| Formula | Symmetry | System | Functional | Remark | Energy relative to the unstrained structure [meV/atom] |
|---|---|---|---|---|---|
| MgAg2Al2 | C2/m | (001)-plane biaxial strain: +3.6%, cell clamped out of plane | GGA-PBEsol | doubtful | 28.16 |